Simulation summary

With the study of adsorption in HSE06+D4 (starting from r2SCAN's structures), we obtain for the (0001) surface of RuIr2Zn9 [R-3m] a CH₃ adsorption energy (HSE06+D4) of 0.54 eV. Calculations on a (11-20)-oriented surface of Zn₂₃TiSe₂₄ [No. 156] with the study of adsorption in HSE06+D4 (starting from r2SCAN+rVV10's structures) yield a CH₃ adsorption energy (HSE06+D4) of -0.03 eV. With the study of adsorption in HSE06+D4 (starting from r2SCAN+rVV10's structures), we obtain for a (0001)-oriented surface of Sc₃Zr₂Bi₃ [No. 193] a CH₃ adsorption energy (HSE06+D4) of -0.42 eV. With the study of adsorption in HSE06+D4 (starting from r2SCAN's structures), we obtain for the (011) surface of K2Cu7ZnS6 [Cmm2] (remark: on one of two sides that nearly tie) a CH₃ adsorption energy (HSE06+D4) of 0.56 eV and a HSE06+D4 adsorption energy difference ΔE_H* − ΔE_CH₃* of -0.97 eV.